DFT results

At the PBE0-D3(BJ)//ωB97X-D3(BJ) level, the reactant complex of the gas-phase ligand exchange WO2Cl2 + AlH(CH3)2 → WH(O)2Cl + Al(CH3)2Cl (singlet) (remark: not checked against measurements) shows an enthalpy relative to the separated reactants at 298 K of -150.9 kJ/mol.

At the PBE0-D3(BJ)//ωB97X-D3(BJ) level, the product complex of the gas-phase abstraction Co(acac)2 + NH2 → Co(CH3C(O)CHC(CH2)O)(acac) + NH3 (quintet; acac: acetylacetonate) (remark: not checked against measurements) shows an enthalpy relative to the separated reactants at 298 K of -89.8 kJ/mol.